DFT results

At the HSE06 level, GaNaPH (space group P6_3mc) shows a calculated smallest direct gap of 3.229 eV and a median energy of the optical transitions of 5.603 eV. At the rev-vdW-DF2 level, Sn2TiSSe5 (space group P3m1) shows a formation energy of -0.6 eV per atom. At the PBEsol level, NbFePb2O6 (space group Fm-3m) (remark: not the ground state) shows a formation energy of -1.8 eV per atom. At the r2SCAN level, AlGa2BN4 (space group P-6m2) shows a hole mass (harmonic mean over directions) of 0.450 m_e. At the GLLB-SC level, NiAs-type BaO (at a pressure of 4 GPa) (remark: doubtful) shows a hole mass (harmonic mean over directions) of 1.031 m_e. According to r2SCAN+rVV10+SOC, CrZrSe4 (space group P2/m) has a magnetic moment of 0.4 μB per atom. According to PET-OMAD-S (machine-learned potential), Nb3ScC2P2 (space group P3m1) (+0.5% [1-100] uniaxial strain) has an energy relative to the unstrained cell of 0.249 meV/atom and a uniaxial stress, positive in tension of 1.211 GPa. At the MACE-MPA-0 (machine-learned potential) level, Sc2Mg2O5 (space group P6_3/mmc) shows a formation energy of -3.2 eV per atom.